Ir3SBr7 in P3m1 was studied in vdW-DF3-opt2, where its crystallographic density D_x equals 7.26 g/cc and its energy relative to competing phases equals 36 meV/atom.

senarmontite (antimony trioxide) was studied in r2SCAN+D4, where its net spin moment equals 0.00 Bohr magnetons per atom.

YUAs2 in R-3m was studied in GGA-PBE, where its net spin moment equals 0.00 Bohr magnetons per atom.

IrSeI in P3m1 was studied in r2SCAN+rVV10, where its net spin moment equals 0.00 Bohr magnetons per atom.